DD-r²SCAN + one-dimensional multiphonon theory with HSE06 coupling predicts that Mg on Si's site next to interstitial F in 4H-SiC [P63mc] (on the hexagonal site of Si, net spin 1 μB at charge -2 and 0 μB at charge -3) (remark: one charge is never the lowest (negative U); the pair isn't bound at some charges; from an extrapolated curve; other routes probably dominate; such values missed their lab check badly, and real capture can be far faster) has a direct multiphonon capture cross-section at 300 K (hole capture at charge -3) of 4.9e-21 cm².

HISS + one-dimensional multiphonon theory with HSE06 coupling gives interstitial Cu in α-Al2O3 [R-3c] (net spin 1 μB at charge 0 and 0 μB at charge -1, in a metastable form at charge -1) (remark: one charge is never the lowest (negative U); one vibration describes it poorly; near or past the s-wave limit, so it only shows fast capture; such values missed their lab check badly, and real capture can be far faster) a direct multiphonon capture cross-section at 300 K (electron capture at charge 0) of 1.9e-13 cm².

HSE06 + one-dimensional multiphonon theory predicts that the H_i–P_N center in wurtzite GaN [P63mc, #186] (spin magnetic moments of 1 and 0 μB in charge states 0 and -1, respectively, metastable in charge state 0) (remark: one charge is never the lowest (negative U); such values missed their lab check badly, and real capture can be far faster) has a direct multiphonon capture cross-section at 300 K (electron capture at charge 0) of 7.5e-15 cm², a direct multiphonon capture cross-section at 150 K (electron capture at charge 0) of 6.8e-15 cm², a direct multiphonon capture cross-section at 450 K (electron capture at charge 0) of 8.2e-15 cm², a direct multiphonon capture coefficient at 300 K (electron capture at charge 0) of 1.9e-07 cm³/s and an activation energy of the capture cross-section near 300 K (electron capture at charge 0) of 0.01 eV.